Simulation summary

At the LAK on r2SCAN geometries level, a Zn atom (bonded to 4 O at 1.91 to 2.11 Å) in amorphous Ga-Zn mixed oxide with a molar Ga-to-Zn ratio of 1:5 (defect-free, melt-quenched sample 7) (remark: such values missed their lab check; a learned potential made the glass) shows a quadrupole coupling C_Q of ⁶⁷Zn of 39.7 MHz.

At the HSE06 on r2SCAN geometries level, a Zn atom (bonded to 5 O; to 4 O without the defect; 2.40 Å from the defect) at interstitial H (charge -1; as a hydroxyl; nearest metals Zn at 2.4 Å, In at 2.6 Å, Ga at 2.6 Å, Ga at 2.6 Å and Zn at 2.7 Å) in amorphous In-Ga-Zn-O (In:Ga:Zn = 1:3:6) (remark: such values missed their lab check; a learned potential made the glass; metals trap two of the electrons, and in HSE06 such forms are almost never as stable as charge +1) shows a quadrupole coupling C_Q of ⁶⁷Zn of -38.2 MHz.

According to LAK on r2SCAN geometries, a Zn atom (bonded to 4 O; to 5 O without the defect; 2.16 Å from the defect) at an O vacancy (charge 0; the missing O was bonded to 1 In and 3 Zn; nearest metals In at 1.4 Å, Zn at 1.9 Å, Zn at 2.0 Å, Zn at 2.2 Å and Zn at 3.2 Å) in amorphous In-Ga-Zn-O (In:Ga:Zn = 2:1:3) (remark: such values missed their lab check; a learned potential made the glass) has a quadrupole coupling C_Q of ⁶⁷Zn of -24.4 MHz.

At the LAK on r2SCAN geometries level, a Zn atom (bonded to 4 O at 1.97 to 2.00 Å) in amorphous In-Zn mixed oxide with a molar In-to-Zn ratio of 1:5 (defect-free, melt-quenched sample 3) (remark: such values missed their lab check; a learned potential made the glass) shows a quadrupole coupling C_Q of ⁶⁷Zn of 5.0 MHz.

According to DFT-r2SCAN, a Zn atom (bonded to 4 O; 3.11 Å from the defect) at interstitial H (charge -1; as H on metal; nearest metals In at 1.9 Å, In at 2.0 Å, Zn at 2.8 Å, In at 2.9 Å and Zn at 3.1 Å) in amorphous In-Zn mixed oxide with a molar In-to-Zn ratio of 1:2 (remark: such values missed their lab check; a learned potential made the glass; usually not the lowest form at this charge) has a quadrupole coupling C_Q of ⁶⁷Zn of 20.5 MHz and a field-gradient asymmetry η of 0.83.

According to DFT-r2SCAN, a Zn atom (bonded to 4 O; 3.26 Å from the defect) at an O vacancy holding one H (charge -1; as H on metal; the missing O was bonded to 2 Ga and 2 Zn; nearest metals Ga at 1.8 Å, Zn at 2.2 Å, Ga at 2.4 Å, Zn at 3.3 Å and Ga at 3.6 Å) in amorphous In-Ga-Zn oxide (In:Ga:Zn = 1:3:2) (remark: such values missed their lab check; a learned potential made the glass; metals trap two of the electrons, and in HSE06 such forms are almost never as stable as charge +1) has a quadrupole coupling C_Q of ⁶⁷Zn of 11.6 MHz and a field-gradient asymmetry η of 0.56.

According to r2SCAN with semicore states, a Zn atom (bonded to 5 O at 1.97 to 2.34 Å) in amorphous Ga-Zn oxide (Ga:Zn = 1:2) (defect-free, quenched sample 4) (remark: such values missed their lab check; a learned potential made the glass) has a quadrupole coupling C_Q of ⁶⁷Zn of 11.3 MHz.

At the HSE06 on r2SCAN geometries level, a Zn atom (bonded to 5 O; to 4 O without the defect; 3.60 Å from the defect) at an O vacancy holding one H (charge -1; as H on metal; the missing O was bonded to 2 In and 2 Zn; nearest metals Zn at 1.7 Å, Zn at 2.0 Å, In at 2.1 Å, In at 2.1 Å and In at 3.1 Å) in amorphous In-Ga-Zn-O (In:Ga:Zn = 1:1:2) (remark: such values missed their lab check; a learned potential made the glass; it may ionize in a larger cell; metals trap two of the electrons, and in HSE06 such forms are almost never as stable as charge +1) shows a quadrupole coupling C_Q of ⁶⁷Zn of -16.3 MHz.

At the DFT-r2SCAN level, a Zn atom (bonded to 4 O; 3.40 Å from the defect) at an O vacancy holding one H (charge +1; as H on metal; the missing O was bonded to 2 Ga and 2 Zn; nearest metals Ga at 1.8 Å, Ga at 1.9 Å, Zn at 2.5 Å, Zn at 2.7 Å and Zn at 3.3 Å) in amorphous In-Ga-Zn oxide (In:Ga:Zn = 1:1:4) (remark: such values missed their lab check; a learned potential made the glass; includes a lasting rearrangement of the glass) shows a quadrupole coupling C_Q of ⁶⁷Zn of 13.7 MHz and a field-gradient asymmetry η of 0.53.

According to LAK on r2SCAN geometries, a Zn atom (neighbours O at 1.92, 2.04 and 2.07 Å; H at 1.65 Å; nearest metal Zn at 3.22 Å; 1.65 Å from the defect) at an O vacancy holding one H (charge -1; as H on metal; the missing O was bonded to 3 In and 1 Zn; nearest metals In at 2.1 Å, In at 2.1 Å, Zn at 2.2 Å, In at 2.6 Å and Zn at 3.7 Å) in amorphous In-Ga-Zn oxide (In:Ga:Zn = 10:1:1) (remark: such values missed their lab check; a learned potential made the glass; it may ionize in a larger cell; metals trap two of the electrons, and in HSE06 such forms are almost never as stable as charge +1) has a quadrupole coupling C_Q of ⁶⁷Zn of 29.1 MHz and a field-gradient asymmetry η of 0.63.

According to DFT-r2SCAN, a Zn atom (bonded to 4 O; 2.84 Å from the defect) at interstitial H (charge -1; as H on metal; nearest metals Zn at 1.6 Å, In at 2.0 Å, In at 2.7 Å, Zn at 2.7 Å and Zn at 2.8 Å) in amorphous In-Zn mixed oxide with a molar In-to-Zn ratio of 1:1 (remark: such values missed their lab check; a learned potential made the glass; usually not the lowest form at this charge; includes a lasting rearrangement of the glass) has a quadrupole coupling C_Q of ⁶⁷Zn of 22.5 MHz and a field-gradient asymmetry η of 0.74.

According to LAK on r2SCAN geometries, a Zn atom (bonded to 4 O at 1.87 to 2.08 Å) in amorphous Ga-Zn mixed oxide with a molar Ga-to-Zn ratio of 1:1 (defect-free, melt-quenched sample 3) (remark: such values missed their lab check; a learned potential made the glass) has a quadrupole coupling C_Q of ⁶⁷Zn of -22.6 MHz.

According to HSE06 on r2SCAN geometries, a Zn atom (bonded to 4 O; 3.60 Å from the defect) at interstitial H (charge -1; as H on metal; nearest metals Zn at 1.7 Å, In at 1.9 Å, Zn at 2.2 Å, Zn at 3.3 Å and In at 3.5 Å) in amorphous In-Ga-Zn oxide (In:Ga:Zn = 5:1:6) (remark: such values missed their lab check; a learned potential made the glass; usually not the lowest form at this charge) has a quadrupole coupling C_Q of ⁶⁷Zn of 26.5 MHz.

According to LAK on r2SCAN geometries, a Zn atom (bonded to 4 O; 2.36 Å from the defect) (the lower in coupling of 2 such) at an O vacancy holding two H (charge +2; as one H on metal and a hydroxyl; the missing O was bonded to 3 In; nearest metals In at 2.0 Å, In at 2.1 Å, In at 2.3 Å, Zn at 3.4 Å and In at 3.6 Å) in amorphous In-Zn oxide (In:Zn = 5:1) (remark: such values missed their lab check; a learned potential made the glass) has a quadrupole coupling C_Q of ⁶⁷Zn of -16.1 MHz.

According to LAK on r2SCAN geometries, a Zn atom (bonded to 4 O; 3.48 Å from the defect) at an O vacancy holding one H (charge +1; as H on metal; the missing O was bonded to 2 Ga and 1 Zn; nearest metals Ga at 1.6 Å, Zn at 1.9 Å, Ga at 2.1 Å, Zn at 3.4 Å and Zn at 3.7 Å) in amorphous Ga-Zn mixed oxide with a molar Ga-to-Zn ratio of 2:1 (remark: such values missed their lab check; a learned potential made the glass) has a quadrupole coupling C_Q of ⁶⁷Zn of 36.8 MHz.

According to HSE06 on r2SCAN geometries, a Zn atom (neighbours O at 1.94, 1.95 and 2.01 Å; H at 1.66 Å; nearest metal In at 2.94 Å; 1.66 Å from the defect) at an O vacancy with one H 4.4 Å away (charge -1; as H on metal; the missing O was bonded to 2 In and 2 Zn; the metals nearest to the vacant site are In at 1.8 Å, In at 2.0 Å, Zn at 2.2 Å, Zn at 3.2 Å and In at 3.5 Å) in amorphous In-Zn mixed oxide with a molar In-to-Zn ratio of 2:1 (remark: such values missed their lab check; a learned potential made the glass; the structure isn't a minimum in HSE06; it may ionize in a larger cell; metals trap two of the electrons, and in HSE06 such forms are almost never as stable as charge +1) has a quadrupole coupling C_Q of ⁶⁷Zn of 16.8 MHz and a field-gradient asymmetry η of 0.35.